Cs₃SiF₇ in No. 127, p-type conduction; HSE06 + spin-orbit coupling; Seebeck coefficient S at T = 300 K and doping concentration 1e+18 cm⁻³ 794 μV K⁻¹; Seebeck coefficient S at T = 300 K and doping concentration 1e+19 cm⁻³ 595 μV K⁻¹; Seebeck coefficient S at T = 300 K and doping concentration 1e+20 cm⁻³ 397 μV K⁻¹; Seebeck coefficient S at T = 300 K and doping concentration 1e+21 cm⁻³ 194 μV K⁻¹
NaSnP in P63mc; r2SCAN and r2SCAN+rVV10 (remark: signs depend on the cell's orientation); Pockels coefficient r33 2.15 pm/V; Pockels coefficient r13 -0.68 pm/V; Pockels coefficient r51 -0.63 pm/V